Calculated properties

crystal	space group	system	theory	remark	average vF [10⁵ m/s]
trigonal InBNSb	P3m1	+1.5% (11-20) biaxial strain	PBE	doubtful	3.667